Calculated properties

slab model of the orthorhombic Pca21 HfO2 (111) surface (free-standing, 5 cation layers), 3 adsorbed H2O per face in a 45 Å² cell, negative face given 1 H⁺ taken from the positive face, polar direction c; one-shot HSE06 on r2SCAN+rVV10 orbitals and geometries (remark: not checked against measurements; sensitive to the arrangement of H; the k-mesh can miss a band edge); ionization potential E_vac − E_VBM at the positively polarized surface: 7.70 eV; ionization energy of the negative polar surface: 6.74 eV; E_ea (positively polarised face): 1.83 eV; electron affinity (negative polarization face): 0.87 eV; calculated energy gap (counting any surface states): 5.87 eV
clean (100)-oriented TiN surface, reaction [CH3O]* + Ru(tmm)(CO)3 → [CH3O]Ru(tmm)(CO)2* + CO (Ru(tmm)(CO)3 = tricarbonyl(trimethylenemethane)ruthenium) at a full inhibitor layer of trimethoxy(propyl)silane (bound by Si(nPr)(OMe)3 → SiC5H13O2* + CH3O*; 1.7 per nm²), less one molecule per cell,, lateral cell area: 1.78 nm²; optB88-vdW//r2SCAN+rVV10 (remark: not checked against measurements); reaction energy before product desorption, relative to the separated reactants: 0.01 eV; ΔE, separated reactants → separated products: 0.33 eV
a free-standing (11-20) film of 6 cation layers cut from α (corundum, R-3c) Al2O3, indexed on a 4.8 × 4.8 × 13.0 Å cell, with 1 H2O taken up on each face per 36 Å² cell; PBEsol on r2SCAN+rVV10 geometries (remark: not checked against measurements); energy with respect to the bulk α phase (corundum, R-3c) and gas-phase H2O at 0 K: 213.8 meV per cation
C2H6* dissociation to 2 CH3* on Mo(111); harmonic transition-state theory on RPBE//rev-vdW-DF2; log10 of the reverse reaction rate per site in s⁻¹ at unit coverages and 300 °C: -4.4; log10 of the reactive uptake coefficient per gas-surface collision at T = 300 °C: -20.1
iPrOH adsorbed on bare NiSi(010), in the setting Pnma, whose b is the shortest axis, adsorbed as the whole molecule, 0.89 per square nanometre; vdW-DF2 (remark: the thin slab distorts; the surface is metastable, as it has a lower form); length of the shortest adsorbate-to-surface O-Si bond: 1.96 Å
bare Cu2O(111), reaction Cu* + Htfac(g) → Cu(tfac)* + H* (on O) (tfac = trifluoroacetylacetonate) at a top Cu atom (originally bonded to 1 O), 1.24 nm² cell; HSE06-D3(BJ)//r2SCAN+rVV10 (remark: not checked against measurements); ΔE of ligand uptake: -1.47 eV
pristine surface of amorphous InGaZnO4, surface Zn atom (bonded to 3 O, and to As of the adsorbate; 1.6 Å below the adsorbate-free surface's top heavy atom) beside intact adsorbed AsH3, θ = 0.86 nm⁻²; r2SCAN on r2SCAN+rVV10 geometries (remark: one small patch, and a learned potential made the glass); atoms-in-molecules (AIM) charge on Zn in the ground state: 1.18 e; Bader charge of Zn with the core hole (hole charge included): 1.74 e
BN in F-43m, coherent twin boundary on (111), twinned by rotation, polarity preserved; PBEsol on r2SCAN geometries (remark: not checked against measurements); planar fault energy: 77.2 mJ/m²
β-Ga2O3 in C2/m, N on O's site next to a vacancy of Ga, charge -1, spin 1/2, on the Ga site with 4 O at a mean 1.84 Å and the O site with 3 Ga at a mean 1.87 Å, about C1 symmetry; PBEsol on HSE06 geometries (remark: this charge is never the stable one); combined contribution of all gallium atoms to the net spin magnetisation: 0.04 electrons; combined contribution of all nitrogen atoms to the net spin magnetisation: 0.60 electrons; combined contribution of all oxygen atoms to the net spin magnetisation: 0.36 electrons
the aqueous cleavage of the Si-Ge bond of SiH2F-GeH3 (a cluster model of SiGe) by HF, 3 further explicit waters, etchant at 1 mol/L, associative path; LC-ωPBE-D3(BJ)/SMD//B3LYP-D4 (remark: this method missed its lab check; the change with temperature is unreliable; ωB97M-V's barriers for Ge and SiGe are far above those from measured etch rates); decadic logarithm of the Eyring–Polanyi rate per bond in s⁻¹ at 80 °C with etchant at 1 mol dm⁻³: -1.2
CF3CCHC(CF2)O(a) → CF2CCHC(CF2)O(a) + F(a) on the Al-terminated (001) face of θ-CuAl2; RPBE//rev-vdW-DF2 (remark: not checked against measurements); reaction energy E_rxn, non-interacting separate adsorbates: -1.37 eV
substitutional N on the O site in amorphous In-Zn-O (In:Zn = 2:1), parent site O, CN = 4: Zn (2.09 Å), In (2.15, 2.17, 2.21 Å); DD-PBE0 (remark: a learned potential made the glass; not checked against measurements, and a related check on crystals missed; one site in one model); (+1/-1) CTL below the CBM: 0.49 eV; (+1/-1) CTL above the VBM: 1.98 eV
O vacancy with added H and OH near the interface of amorphous SiO2 on amorphous InGaZnO4 (model 2), within non-crystalline SiO2, 1.7 Å from interface no. 1; HSE06 (remark: one site in one model); total spin moment in charge state 0: 0.00 μ_B
breaking of the In-N bond in a cluster model of InN, In(OH)2(H2O)-NHIn(OH)2(H2O), on reaction with HF2⁻ in the aqueous phase, extra explicit waters: 3, etchant: 1 M, path: new group binds to the metal first; LC-ωPBE-D3(BJ)/SMD//B3LYP-D4 (remark: this method missed its lab check; includes the metal's uptake of water; the metal may hold too few waters; forms with a further bridge, which can be much lower, were left out); Gibbs free energy of the reactant complex relative to the separated reactants at 25 °C: -31.6 kJ mol⁻¹; activation free energy from the separated reactants to the first transition state (In–F bond formation) at 25 °C: -9.2 kJ mol⁻¹; Gibbs free energy of the first intermediate (bond intact, new non-water ligand on the metal) relative to the separated reactants at 25 °C: -47.5 kJ mol⁻¹; G(TS2) − ΣG(isolated reactants) for the In–F bond-forming step at 25 °C: -2.6 kJ mol⁻¹; ΔG(separated reactants → Int2) at 25 °C, with the bond still intact and a new ligand other than water on the metal: -56.7 kJ mol⁻¹; Gibbs free energy of TS3 (In-N bond cleavage) relative to the separated reactants at 25 °C: 17.1 kJ mol⁻¹
chlorine–copper neutral-atom pair in isolation, lowest potential curve found, separated-atom asymptote set to zero; scalar-relativistic CCSD(T) (remark: not checked against measurements); interatomic potential at 0.2 Å: 9320.4 eV; interatomic potential at 0.25 Å: 5811.8 eV; interatomic potential at 0.3 Å: 3760.6 eV; interatomic potential at 0.35 Å: 2518.1 eV; interatomic potential at 0.4 Å: 1755.5 eV; interatomic potential at 0.45 Å: 1272.3 eV
the gas-phase reaction W2O4Cl4 → 2 WO2Cl2; ωB97M(2)//PBE0-D3(BJ) (remark: not checked against measurements); Δ_dissH(298 K): 48.8 kJ mol⁻¹
SiH2 adsorbed on α-cristobalite SiO2(101) with 4.9 single silanols per nm², coverage 0.61 per nm², reacted: SiOH3 (with OH from the surface, on Si); r2SCAN+rVV10 (remark: this method missed its lab check; other products may be lower); energy change on reactive adsorption of the gas-phase molecule (negative if exothermic): -2.58 eV
Ti substituting for Ru at the metastable form of the coincidence interface of RuAl(110) with O-terminated α-quartz SiO2(0001), Γ = 1/1.26 atoms/nm², 10:6 interface supercell, twisted by 0°, SiO2 lattice strained 1.1% and -1%; r2SCAN (remark: not checked against measurements; an idealized interface, with no sites tried inside the SiO2; the partner has distorted; the clean interface may be only metastable; the host has moments that may be an artifact; the interface was relaxed in a higher electronic state; the conductor would break within itself first; the fracture surfaces are metastable; the bare oxygen-rich face may have a lower form); E_seg^FS, substitutional solute from bulk RuAl to the RuAl fracture surface (negative = bound): -2.29 eV
[Ni(C8H4O4)(H2O)5] dissolved in water, octahedral, triplet, ligand bound by 1 carboxyl O; ligand, in any protonation state: phthalate; ωB97M-V/SMD//B3LYP-D4 with no outer waters; q_IAO(Ni): 1.39 e; intrinsic atomic orbital charge on the phthalate ligand: -1.61 e; mean q_IAO per H₂O ligand: 0.04 e; highest IAO charge on any H atom: 0.434 e; N_α − N_β on Ni: 1.78
H interstitial near the interfaces of a ZrO2/SiO2/Si(001) gate stack, 1.7 Å into the amorphous SiO2 from interface 1, the upper (001) face of Si against SiO2, bonded to 1 O at charge +1, bonded to 1 Si at charge -1; TASK (remark: one site in one model; shallow levels aren't counted; probably a metastable form; its depth differs with its charge); stable charge state at the Si VBM: 1 e; most stable charge state for a Fermi level at the Si conduction-band edge: -1 e
the reaction RuH2(PF3)4* → RuH2(PF3)3* + PF3* on Ru/Si-terminated CsCl-type RuSi(110); RPBE//rev-vdW-DF2 (remark: this method puts whole depositions too far uphill); reaction energy E_rxn, non-interacting separate adsorbates: -2.24 eV
c-Si, interstitial nitrogen atom, in the most stable geometry along its diffusion pathway; PBEsol (remark: the same calculation in r2SCAN missed its lab check); minimum eigenvalue of the elastic dipole tensor P(q = -1), electron chemical potential at the VBM (positive for a defect that expands the host): -0.1 eV; middle principal elastic dipole moment at charge -1, Fermi level at VBM (sign convention: positive expands the crystal): 0.0 eV; highest elastic dipole principal value for the defect with charge -1, Fermi level at the top of the valence band (expansion positive): 15.2 eV
Te-site-doped 2H-MoTe2 (P63/mmc) with an atomic ratio As/(Te + As) of 2.08% (5.4×10²⁰ cm⁻³), periodically doped bulk layered solid, neutral dopants, cell held at the pristine r2SCAN+rVV10 size and shape, no spin-orbit interaction; r2SCAN on r2SCAN+rVV10 geometries (remark: not checked against measurements; the mass is rough, as the band is strongly mixed); band velocity renormalization v/v_undoped at the Fermi surface (corrected for Brillouin-zone folding): 1.21
the aqueous cleavage of the Ge-Ge bond of Ge(GeH3)2(OH)-GeH3 (a cluster model of germanium) by OH⁻, 3 further explicit waters, etchant at 1 mol/L, associative path; r2SCAN-D4/SMD//B3LYP-D4 (remark: this method missed its lab check; the change with temperature is unreliable; ωB97M-V's barriers for Ge and SiGe are far above those from measured etch rates); decadic logarithm of the Eyring–Polanyi rate per bond in s⁻¹ at 80 °C with etchant at 1 mol dm⁻³: 1.1
Ru(0001) with one hcp-bound O atom per four top-layer Ru atoms (2×2 periodicity), C atom (in C2H6NSi; bonded to 3 H and N; one of 2 alike) of reacted SiH3(NMe2) (split into C2H7NSi (on Ru) and 2 × H (on Ru)), θ = 0.99 nm⁻²; RPBE ΔSCF on r2SCAN+rVV10 geometries (remark: its lab check passed, but had no case like this; other products may be lower; the hole is probably overscreened in this small cell); C 1s core-electron binding energy (CEBE) from E_F on a scale anchored to one measured line: 286.02 eV
a-GaZnO (Ga:Zn = 1:1), Ga atom (neighbours O at 1.83, 1.84, 1.86 and 1.91 Å; nearest metal Zn at 3.05 Å; 2.6 Å from the defect) at interstitial H (charge 0; as H on metal; nearest metals Zn at 1.8 Å, Ga at 2.6 Å, Ga at 2.7 Å, Ga at 2.8 Å and Ga at 2.9 Å); LAK on r2SCAN geometries (remark: a learned potential made the glass; this form is never the stable one in HSE06); atomic s spin population ρ_s in the PAW sphere: -0.002 electrons; p-projected spin density integrated over the atomic PAW sphere: -0.003 electrons; l = 2 spin population in the atom's PAW augmentation sphere: -0.001 electrons
krypton–hafnium neutral-atom pair in isolation, lowest-energy electronic state found; scalar-relativistic r2SCAN; highest occupied orbital eigenvalue ε_H at 0.35 Å: -2.89 eV; highest occupied orbital eigenvalue ε_H at 0.4 Å: -2.80 eV; highest occupied orbital eigenvalue ε_H at 0.45 Å: -3.09 eV; highest occupied orbital eigenvalue ε_H at 0.5 Å: -3.20 eV; highest occupied orbital eigenvalue ε_H at 0.6 Å: -3.71 eV; highest occupied orbital eigenvalue ε_H at 0.7 Å: -3.76 eV
gaseous Fe(C4H6)(CO), name: (butadiene)(carbonyl)iron; B2GP-PLYP-D3(BJ)//ωB97X-D3(BJ) (remark: not checked against measurements); AIE: 6.57 eV
gas-phase reaction InCl2(NEtMe) → InHCl2 + MeN=CHMe; PBE0-D3(BJ) (remark: not checked against measurements); reaction enthalpy at 298 K: 82.2 kJ mol⁻¹; entropy of reaction at 298 K and 1 bar: 168 J/(mol K)
perovskite compound BaTiO3, (001) film pseudomorphic on SrRuO3, P4mm phase, pseudocubic notation with a ≤ b; LDA (remark: the same calculation in r2SCAN+rVV10 missed its lab check; the cell is polar, so this may be a frozen ferroelectric's response; r2SCAN+rVV10 missed a lab check of how strain shifts anatase's soft mode); a-axis soft-mode frequency: 158 1/cm; frequency of the soft mode polarized along b: 158 1/cm; soft phonon frequency for polarization along c: 177 1/cm; soft-mode fraction of the ionic dielectric constant along a: 0.97; soft-mode fraction of the ionic dielectric tensor component ε_ion,bb: 0.97; soft-mode fraction of the ionic dielectric constant along c: 0.36
Sn–O bond cleavage in Sn(OH)3-OSn(OH)3 (a cluster model of SnO2) by aqueous NH2OH attacking through its O atom, extra explicit waters: 3, etchant: 1 M, path: new group binds to the metal first; PBE0-D3(BJ)/SMD//B3LYP-D4 (remark: this method missed its lab check; no saddle was found, so a constrained structure stands in for it; includes the metal's uptake of water; the metal may hold too few waters; forms with a further bridge, which can be much lower, were left out); ΔG_TS4 relative to the sum of the isolated reactants (Sn-O scission, T = 25 °C): -39.8 kJ mol⁻¹
Al5Mo in R-3c, 0.2 at.% excess Al; r2SCAN + dilute-defect thermodynamics (remark: this method missed its lab check on diffusion in compounds; a lower path may exist); E_a,eff for Al_i-mediated diffusion along [001] at 300 °C (formation + migration): 5.01 eV; E_a,eff for Mo_i-mediated diffusion along [001] at 300 °C (formation + migration): 8.52 eV